First-principles data

the reaction CH3CH2I* → CH2CH2I* + H* on Mo(110) precovered with 1.7 PhEt per nm², 1.75 nm² cell, PhEt: ethylbenzene
functional: harmonic transition-state theory on rev-vdW-DF2
remark: this method missed its lab check on clean surfaces' barriers; the layer rearranges into a higher form than its reference, and a lower one may exist; the search may have missed a lower arrangement of the layer; the saddle is mainly another motion than the bond's breaking; may be too fast, as any rise to the separated fragments isn't counted; a reactant or product has no intact minimum; further bonds break past the saddle
log10(kf/s⁻¹) at 200 °C: 10.3
log10(kf/s⁻¹) at 300 °C: 10.7
log10(kf/s⁻¹) at 400 °C: 10.9

decomposition of adsorbed SiF2CH3 to adsorbed SiFCH3 and adsorbed F on silicon-terminated HfSi(210) (indexed with b < c < a)
functional: harmonic transition-state theory on RPBE//rev-vdW-DF2
log10(kf/s⁻¹) at 200 °C: 11.0
log10(kf/s⁻¹) at 300 °C: 11.4
log10(kf/s⁻¹) at 400 °C: 11.6
log10 kb (s⁻¹ per site, unit coverages) at 300 °C: 8.5